{"formula": "monoclinic ZrO₂", "case": "complex formed by a niobium-on-zirconium substitution and an yttrium-on-zirconium substitution, charge +1, spin 1/2, about C1 symmetry, nucleus: Y with 7 O at 2.18 to 2.36 Å, part of the defect, 2.36 Å from the atom with the most spin", "xc": "r²SCAN on HSE06 geometries", "site spin magnetisation (Voronoi-cell integration) [electrons]": -0.005}
{"formula": "zinc-blende Si₀.₅Ge₀.₅", "case": "gold-on-silicon substitution, an ordered alloy, charge +1, spin 1, about C1 symmetry, nucleus: Ge with 3 Si at 2.38 to 2.42 Å and 1 Au at 2.50 Å, 2.5 Å from the atom with the most spin", "xc": "PBEsol on HSE06 geometries", "remark": "the ground state is unsure", "site spin magnetisation (Voronoi-cell integration) [electrons]": 0.136}